When electrons in MgBeSi2As4 (I-4) is calculated with r2SCAN + SOC, the thermopower at 900 K for a doping level of 1e+18 cm⁻³ is -645 μV/K, the thermopower at 900 K for a doping level of 1e+19 cm⁻³ is -449 μV/K, the thermopower at 900 K for a doping level of 1e+20 cm⁻³ is -266 μV/K and the thermopower at 900 K for a doping level of 1e+21 cm⁻³ is -124 μV/K.
When electron carriers in cubic SrIrP (P2_13, No. 198) is calculated with HSE06 + SOC, the thermopower at 900 K for a doping level of 1e+18 cm⁻³ is 11 μV/K, the thermopower at 900 K for a doping level of 1e+19 cm⁻³ is 11 μV/K, the thermopower at 900 K for a doping level of 1e+20 cm⁻³ is 11 μV/K and the thermopower at 900 K for a doping level of 1e+21 cm⁻³ is 8 μV/K.
We ran hybrid DFT (HSE06) on electron carriers in double perovskite Ba2DyNbO6 and found that its thermopower at 900 K for a doping level of 1e+18 cm⁻³ is -766 μV/K, its thermopower at 900 K for a doping level of 1e+19 cm⁻³ is -568 μV/K, its thermopower at 900 K for a doping level of 1e+20 cm⁻³ is -370 μV/K and its thermopower at 900 K for a doping level of 1e+21 cm⁻³ is -174 μV/K.
We ran r2SCAN + SOC on electrons in LiYCu2P2 (P-3m1) (remark: The undoped crystal's own electrons and holes change the coefficient by 10 μV/K or more up to 10²⁰ per cm³ at 300 K, up to 10²¹ at 600 K and up to 10²¹ at 900 K, and the second set's often at heavier doping and lower temperature too. Those values hang on the overlap, and on giving electrons and holes the same relaxation time. r2SCAN can close a real gap. HSE06 gives these bands no gap) and found that its thermopower at 900 K for a doping level of 1e+18 cm⁻³ is -13 μV/K, its thermopower at 900 K for a doping level of 1e+19 cm⁻³ is -13 μV/K, its thermopower at 900 K for a doping level of 1e+20 cm⁻³ is -17 μV/K and its thermopower at 900 K for a doping level of 1e+21 cm⁻³ is -35 μV/K.